crystal	case	theory	remark	vertical emission energy if radiative (electron capture at charge +1) [eV]
monoclinic hafnium oxide	interstitial F, total magnetic moment 2 μB for q = +1 and 1 μB for q = 0, metastable configuration at q = 0	HSE06 hybrid DFT	the same atoms are lower as another defect; such energies were too low in their lab check	3.58